gaseous HfCl3(NH2)⁻, doublet, anion of: amidotrichlorohafnium by ωB97X-D3(BJ) => length of the shortest bond between central Hf and ligand Cl 2.441 angstrom, max. central atom-ligand distance d(Hf-Cl) 2.458 angstrom, distance between the hafnium and nitrogen atoms 2.066 angstrom, minimum Cl-Hf-Cl angle 95 degrees, maximum Cl-Hf-Cl angle 161 degrees, smallest chlorine–hafnium–nitrogen angle 91 degrees